First-principles data

Calculations on bond cleavage in CH2CH* to yield CH2* and CH* on the Si-terminated HfSi(210) slab (bulk cell with b < c < a) with RPBE//rev-vdW-DF2 (remark: not checked against measurements) yield a reaction energy with each species adsorbed separately of 0.12 eV.
Calculations on the elementary step AlH(CH3)2* → Al(CH3)2* + H* on the Al/Ni-terminated NiAl(110) surface precovered by 1.2 iPr-dad nm⁻² (1.64 nm² cell, iPr-dad: 1,4-diisopropyl-1,4-diazabutadiene) with rev-vdW-DF2 (remark: this method puts whole depositions too far uphill) yield a reaction energy with each species adsorbed separately of -0.15 eV.
Calculations on the etch step (*N)2SiF2 + HCl(g) → (*N)SiClF2 + *NH (HCl breaking the Si-N back bond; once the site has reacted with 1 HF) on β-Si3N4(10-10) slab capped with 4.5 NH2/nm² and 4.5 NH/nm² (simulation cell of 1.32 nm²) with r2SCAN+rVV10 (remark: not checked against measurements) yield an E(product) − E(separated reactants) of -0.43 eV.
With PBE0-D3(BJ) on r2SCAN+rVV10 geometries, we obtain for the reaction Si-O + HCl → Si-Cl + H-O of one molecule with one Si-O bond in glassy Zn2SiO4 (one reaction site chosen for a low transition state: 1.63 Å bond, attacked Si 4-fold coordinated by O, leaving O linked to 1 Si and 2 Zn, making angles of 98° and 110° with the bond) (remark: the same calculation in r2SCAN+rVV10 missed its lab check on reaction energies; a learned potential made the glass; other bonds change too; the search is unsure in glasses with a metal; the molecule splits at another bond first) an energy of reaction from the separated gas molecule and glass, negative when energetically favored of 1.44 eV.
With RPBE//rev-vdW-DF2, we obtain for the reaction (EtCp)* → cyclo[C(CH2CH2)CHCHCHCH]* + H* on Al/Ru-terminated RuAl(110) (remark: not checked against measurements) a reaction energy with each species adsorbed separately of 0.03 eV.
With rev-vdW-DF2//r2SCAN+rVV10, we obtain for the reaction F* + H* → HF(g) (recombinative desorption) at facing atoms of two dimer rows (Si-F and Ge-H) on Si(001)-(2×1) with no spectator adsorbates around the reaction site (A = 2.36 nm² per surface cell) (remark: not checked against measurements; a bare dimer is flat rather than buckled in some state; a state with two lone dangling bonds may have a lower, spin-polarized form) a reaction energy including product desorption of 1.95 eV.
With rev-vdW-DF2//r2SCAN+rVV10, we obtain for the reaction C2H5* → H* + C2H4(g) (β-hydride elimination; the group's β H atom goes to a surface P atom that is bonded to its site) at two bonded surface atoms (Ga-C2H5 and bare P) on otherwise adsorbate-free GaP(110) surface (A = 1.25 nm² per surface cell) (remark: not checked against measurements) a reaction energy including product desorption of 1.05 eV, a ΔE_r to the adsorbed product state, prior to desorption of 0.71 eV and a product desorption energy of 0.34 eV.
With r2SCAN+rVV10//rev-vdW-DF2, we obtain for the reaction Ir(cyclo[CH2CH2CHCHCH2CHCHCH])(Cp)* → Ir(Cp)* + cyclo[CH2CH2CHCHCH2CHCHCH]* on Ir(100) (remark: this method puts whole depositions too far uphill; an adsorbate's ring lies on the surface, and has nearly left its metal) a reaction energy with each species adsorbed separately of -0.67 eV.
Calculations on the reaction Si-C + H2S → Si-SH + H-C of one molecule with one Si-C bond in H-containing amorphous SiOCN (11 at.% H, simulated as Si40O40N18C10H14) (lowest value found among bonds of this type) with r2SCAN+rVV10 (remark: this method missed its lab check on reaction energies; the glass is a bond-switching model; includes a lasting rearrangement of the glass) yield an energy of reaction from the separated gas molecule and glass, negative when energetically favored of -2.49 eV.
With optB88-vdW//rev-vdW-DF2, we obtain for Al(N(CH3)2)3Cl* decomposition to Al(N(CH3)2)3* + Cl* on the Al termination of Ni2Al3(10-11) (remark: this method puts whole depositions too far uphill) a reaction energy with each species adsorbed separately of -0.38 eV.
Calculations on the reaction Y-O + HBr → Y-Br + H-O of one molecule with one Y-O bond in amorphous Y2O3 (lowest found in a search over such bonds) with r2SCAN+rVV10 (remark: this method missed its lab check on reaction energies; a learned potential made the glass; the search is unsure in glasses with a metal; the attacked bond doesn't fully break; includes a lasting rearrangement of the glass) yield an energy of reaction from the separated gas molecule and glass, negative when energetically favored of -1.66 eV.
Calculations on SiHN(CH3)2_ad → SiN(CH3)2_ad + H_ad on the (010) facet of ScSi terminated by both Sc and Si (axis lengths c < a < b) with RPBE//rev-vdW-DF2 (remark: not checked against measurements) yield a reaction energy with each species adsorbed separately of -0.21 eV.
With rev-vdW-DF2, we obtain for the reaction Al(CH3CH(CH2)CH3)2(Me-amd)* → Al(CH3CH(CH2)CH3)(Me-amd)* + CH3CH(CH2)CH3* on Al/Cu-terminated η2-CuAl(001) (axes b < c < a) (Me-amd: N,N'-dimethylacetamidinate) (remark: this method puts whole depositions too far uphill) a reaction energy with each species adsorbed separately of -1.00 eV.
Calculations on the reaction SiH3CH3* → CH3* + SiH3* on Ru/Si-terminated CsCl-type RuSi(110) precovered with 2.1 tmm per nm² (0.97 nm² cell, tmm: trimethylenemethane) with r2SCAN+rVV10//rev-vdW-DF2 (remark: not checked against measurements; it may split as it lands) yield a reaction energy with each species adsorbed separately of 0.43 eV.
Calculations on the reaction Si-O + HBr → Si-Br + H-O of one molecule with one Si-O bond in OSG (SiCOH) with one methyl group per three Si atoms (modeled as Si30C10O55H30) (representative scissile bond of 1.61 Å, attacked Si center 4-fold coordinated by O, departing O 2-fold by Si with a bond angle of 138°) with rev-vdW-DF2 on r2SCAN+rVV10 geometries (remark: the same calculation in r2SCAN+rVV10 missed its lab check on reaction energies; the glass is a bond-switching model) yield an energy of reaction from the separated gas molecule and glass, negative when energetically favored of 1.22 eV.
Calculations on the reaction CH3C(CH2)NCCH3* → CH3CNC(CH2)CH2* + H* on Co/Si-terminated CoSi2(110) with r2SCAN+rVV10//rev-vdW-DF2 (remark: not checked against measurements; the surface itself rearranges) yield a reaction energy with each species adsorbed separately of -0.12 eV.
With rev-vdW-DF2//r2SCAN+rVV10, we obtain for the reaction O-SnBr3* + H2O → O-SnBr2(OH)* + HBr (co-reactant's ligand exchange; following O-H* + SnBr4 → O-SnBr3* + HBr; the grafted Sn is bonded to one O and one OH of the surface) on hydroxylated wurtzite ZnO(0001) with 5.6×10¹⁴ cm⁻² bridging OH groups (A = 1.08 nm² per surface cell) (remark: not checked against measurements; other bonds change too; the polar slab has an unscreened field; the reference surface relaxed to a lower form) a reaction energy with both reactants and products at infinite separation of 0.62 eV.
With optB88-vdW//rev-vdW-DF2, we obtain for the reaction MoH2Cp2* + H* → MoHCp2* + H2* on Si-terminated Mo5Si3(110) (remark: this method puts whole depositions too far uphill) a reaction energy with each species adsorbed separately of 0.26 eV.
With optB88-vdW//rev-vdW-DF2, we obtain for the reaction NiCp(NO)* + H* → Ni(NO)* + CpH* on Ni(111) (remark: this method puts whole depositions too far uphill; a ligand is bound by another atom than usual) a reaction energy with each species adsorbed separately of 0.57 eV.
With RPBE//rev-vdW-DF2, we obtain for the decomposition of surface-bound CH3CH2I to surface-bound CH3CHI and H on Mo(110) with 8.9 coadsorbed Cl atoms per nm² (in-plane cell area 1.12 nm²) (remark: not checked against measurements; the layer rearranges into a higher form than its reference, and a lower one may exist) a reaction energy with each species adsorbed separately of 2.70 eV.
With HSE06-D3(BJ)//r2SCAN+rVV10, we obtain for the reaction C3H7* → H* + C3H6(g) (β-hydride elimination; the group's β H atom goes to the Ge atom that bore the alkyl) at the two atoms of one dimer (Ge-C3H7 and Ge-H) on H/Ge(001)-(2×1), H-covered everywhere but the reaction site (A = 2.56 nm² per surface cell) (remark: not checked against measurements) a reaction energy including product desorption of 1.60 eV, a ΔE_r to the adsorbed product state, prior to desorption of 1.29 eV and a product desorption energy of 0.31 eV.
With optB88-vdW//rev-vdW-DF2, we obtain for the loss of one Br atom from adsorbed CH3Br to the W(110) surface, leaving CH3* and Br* (remark: not checked against measurements) a reaction energy with each species adsorbed separately of -2.27 eV.
Calculations on the etch step *RuO3 + *F → RuO3F(g) (the Ru is an adatom, and takes F from the terrace) on Ru(10-10) with 4.4×10¹⁴ F/cm² on its terrace (surface area of 0.92 nm² per cell) with rev-vdW-DF2//r2SCAN+rVV10 (remark: not checked against measurements; its electronic state is in doubt; r2SCAN+rVV10's magnetism here may be an artefact; the open-shell product is less sure) yield a net reaction energy after product desorption of 6.16 eV and an E_des of the gaseous product of 6.39 eV.
With RPBE//rev-vdW-DF2, we obtain for the reaction Hacac* → acac* + H* on Ni/Si-terminated NiSi(010) (axes b < a < c) (Hacac: acetylacetone (enol), acac: acetylacetonate) (remark: not checked against measurements) a reaction energy with each species adsorbed separately of -1.01 eV.
With rev-vdW-DF2, we obtain for the loss of one H atom from adsorbed CNH to the Pt(111) surface, leaving CN* and H* (remark: not checked against measurements) a reaction energy with each species adsorbed separately of 0.56 eV.
Calculations on the reaction cyclo[C(CHC)CH(O)CHCCH]* → CHCCHCH(O)CCHC* on Rh(100) with r2SCAN+rVV10//rev-vdW-DF2 (remark: not checked against measurements) yield a reaction energy with each species adsorbed separately of -0.49 eV.
With RPBE//rev-vdW-DF2, we obtain for MoO(OH)Br2* dissociating to MoOBr2* + OH* on Mo/Si-terminated tetragonal MoSi2 (110) (remark: this method puts whole depositions too far uphill) a reaction energy with each species adsorbed separately of 0.17 eV.
Calculations on the reaction Sn-O + NH3 → Sn-NH2 + H-O of one molecule with one Sn-O bond in amorphous SnO2 (at one 2.04 Å bond picked for a low product, with the attacked Sn bonded to 6 O, and the leaving O to 2 Sn at an angle of 141° to the bond) with r2SCAN+rVV10 (remark: this method missed its lab check on reaction energies; a learned potential made the glass; other bonds change too; the search is unsure in glasses with a metal) yield an energy of reaction from the separated gas molecule and glass, negative when energetically favored of -0.95 eV.
Calculations on the reaction Al(C2H5)I* → AlI* + C2H5* on Al-terminated D023-ZrAl3(110) with rev-vdW-DF2 (remark: this method puts whole depositions too far uphill) yield a reaction energy with each species adsorbed separately of 0.41 eV.
With r2SCAN+rVV10//rev-vdW-DF2, we obtain for the reaction CH* → C* + H* on Co/Si-terminated CoSi(100) precovered with 15.4 Si per nm² (in-plane cell area 1.17 nm²) (remark: not checked against measurements; the surface itself rearranges; the layer rearranges into a higher form than its reference, and a lower one may exist; the slab's lower magnetic state isn't used) a reaction energy with each species adsorbed separately of 0.72 eV.
Calculations on the reaction Ti(N(CH3)2)3(Cp)* → Ti(CH3NCH2)(N(CH3)2)2(Cp)* + H* on N/Ti-terminated TiN(100) with rev-vdW-DF2 (remark: this method puts whole depositions too far uphill) yield a reaction energy with each species adsorbed separately of -0.14 eV.
Calculations on the etch step (*Si)SiI3 + I2(g) → *SiI + SiI4(g) (I2 breaking the last Si-Si back bond; once the site has reacted with 2 HI) on H-covered Si(111) with one adatom bound to each topmost Si (simulation cell of 1.15 nm²) with RPBE//r2SCAN+rVV10 (remark: not checked against measurements; may include the relief of strain in an etched pit; other bonds change too) yield an E_rxn (non-interacting products minus non-interacting reactants) of -2.13 eV, a reaction energy ΔE_r (free reactants to adsorbed products, desorption excluded) of -1.98 eV and a desorption energy of the gas-phase product of -0.14 eV.